DFT results

r²SCAN run on monoclinic Au2UBa2S5 in C2/m (remark: doubtful: the cell isn't fully relaxed; without LO-TO splitting) finished: top zone-centre optical mode = 292 1/cm
SevenNet-0 (machine-learned potential) run on cubic P4SiSe8 in F-43m (remark: without LO-TO splitting) finished: top zone-centre optical mode = 387 1/cm
PET-MAD-S 1.6 (machine-learned potential) run on tetragonal GaZn8Ti10Ge in I4/mmm (remark: without LO-TO splitting) finished: top zone-centre optical mode = 309 1/cm
PET-OMat-S (machine-learned potential) run on monoclinic Al4AsP3S8Se8 in C2 (remark: without LO-TO splitting) finished: top zone-centre optical mode = 526 1/cm